First-principles data

| Formula | System | Method | Remark | Result |
|---|---|---|---|---|
| H-covered Si(001)-2×1, strained by +3.0% in its plane | neutral Sn atom on Si's site, A = 2.51 nm² per surface cell | rev-vdW-DF2//r²SCAN+rVV10 | r2SCAN+rVV10 missed its lab check | layer-9-to-layer-6 segregation energy, negative values favour segregation -0.01 eV |
| H-covered Si(001)-2×1, strained by −3.0% in its plane | neutral C atom on Si's site, 2.22 nm² cell | r²SCAN+rVV10 | this method missed its lab check | layer-9-to-layer-6 segregation energy, negative values favour segregation -0.03 eV |
| hydrogen-terminated Si(001)-2×1 surface with an in-plane strain of −3.0% | neutral Sb atom on Si's site, in-plane supercell area of 2.22 nm² | r²SCAN+rVV10 | this method missed its lab check; a state is metallic, and so sensitive to the k-mesh | segregation energy from the ninth atomic layer to the sixth atomic layer (negative if favourable) 0.01 eV; segregation energy from the ninth atomic layer to the top atomic layer, with that site's H gone to the gas as ½ H2 (negative if favourable) -1.30 eV |
| Cl-covered Ge(001)-2×1 | neutral C atom on Ge's site, 1.28 nm² cell | r²SCAN+rVV10 | this method missed its lab check | layer-9-to-layer-6 segregation energy, negative values favour segregation -0.03 eV |
| H-covered Si(001)-2×1, strained by −3.0% in its plane | neutral Ge atom on Si's site, 2.22 nm² cell | rev-vdW-DF2//r²SCAN+rVV10 | r2SCAN+rVV10 missed its lab check | layer-9-to-layer-6 segregation energy, negative values favour segregation 0.00 eV |
| clean Ge(001)-2×1, strained by −3.0% in its plane | neutral As atom on Ge's site, 1.20 nm² cell | HSE06-D3(BJ)//r²SCAN+rVV10 | r2SCAN+rVV10 missed its lab check | layer-9-to-layer-6 segregation energy, negative values favour segregation -0.19 eV |
| Cl-covered Si(001)-2×1 | neutral Al atom on Si's site, A = 2.36 nm² per surface cell | rev-vdW-DF2//r²SCAN+rVV10 | r2SCAN+rVV10 missed its lab check | layer-9-to-layer-6 segregation energy, negative values favour segregation -0.02 eV; segregation energy from the ninth atomic layer to the top atomic layer, with that site's Cl gone to the gas as ½ Cl2 (negative if favourable) 1.42 eV |
| clean Si(001)-(2×1) | neutral P atom on Si's site, A = 2.36 nm² per surface cell | r²SCAN+rVV10 | this method missed its lab check | layer-9-to-layer-6 segregation energy, negative values favour segregation -0.13 eV |